Calculated properties

| Crystal | Space group | System | Method | Remark | Result |
|---|---|---|---|---|---|
| Rb<sub>2</sub>ThAu<sub>2</sub>Te<sub>4</sub> | #12 | using the K<sub>2</sub>ThAu<sub>2</sub>Te<sub>4</sub> cell parameters | r²SCAN | without LO-TO splitting | highest zone-center phonon frequency 151 cm⁻¹ |
| HfZrTiMnAl<sub>3</sub> | #156 | - | PBEsol | - | net magnetic moment 0.2 μB per atom |
| RbCdIrBr6 | P312 | - | TM | doubtful | hole mass (harmonic mean over directions) 2.525 m_e |
| CaCuNiGa<sub>2</sub> | #119 | - | r²SCAN | - | density 5.842 g/cm³; mean distance to the nearest neighbour 2.554 Å; lattice constant a 4.164 Å; mean distance from the Cu site to its 4 nearest neighbours 2.387 Å |